Calculated properties

Crystal, System, Method, Remark, Stable charge with the Fermi level at the VBM of amorphous Al2O3 [e], Stable charge with the Fermi level at the CBM of amorphous Al2O3 [e]
interstitial-type H defect near the boundary of non-crystalline Al2O3 on non-crystalline SiO2, "depth of 5.1 Å in amorphous SiO2 from interface 1, 1 O neighbor(s) in charge state +1, 1 Si neighbor(s) in charge state -1", HSE06, one site in one model; shallow levels aren't counted; its depth differs with its charge, 1, -1